| Formula | Symmetry | Case | Method | Remark | Isotropic ³³S hyperfine constant [MHz] | Anisotropic ³³S hyperfine parameter b (A∥ = a + 2b) [MHz] |
|---|---|---|---|---|---|---|
| alpha-quartz SiO2 | P3221 | Ge on Si's site next to S on O's site, charge -1, spin 1/2, about C1 symmetry, nucleus: S with 1 Si at 2.03 Å and 1 Ge at 2.39 Å, part of the defect, 2.39 Å from the atom with the most spin | PBEsol on HSE06 geometries | a lower, rearranged state exists; the isotropic part lacks core polarization | 46.2 | 31.5 |